Zn₄Ti₃Ge₃O₁₆ (space group P1) | a fit to the RPA's screening (on r2SCAN's bands) | range-separation parameter: 1.43 Å⁻¹
La2IrO6 (space group P21/c), (10-1) surface | DFT-r2SCAN | surface formation energy: 0.88 J/m²
FePd₃ (space group I4/mmm) | DFT-r2SCAN | modulus of rigidity (G): 62 GPa | Young's modulus (Y): 166 GPa
Tl₃NdSe₃ (space group P2₁/m) | r2SCAN+rVV10 (remark: 4f levels left out) | calculated band gap: 1.22 eV